Calculated properties

- unsupported (110) slab of rutile TiO2 (space group P42/mnm) containing 4 cation layers, lateral cell dimensions optimized, as-cut areas used, no adsorbates: one-shot HSE06 on r²SCAN+rVV10 orbitals and geometries (remark: not checked against measurements; one-shot gaps come out too wide in this compound; the k-mesh can miss a band edge) electron affinity (from the bulk band edge, mean of both faces) 4.34 eV
- substrate-free HfO2 film 8 cation layers thick, cut parallel to the (001) plane of the monoclinic P21/c crystal, lateral cell dimensions optimized, as-cut areas used, no adsorbates: HSE06 on r²SCAN+rVV10 geometries (remark: not checked against measurements; the k-mesh can miss a band edge) electron affinity (from the bulk band edge, mean of both faces) 3.01 eV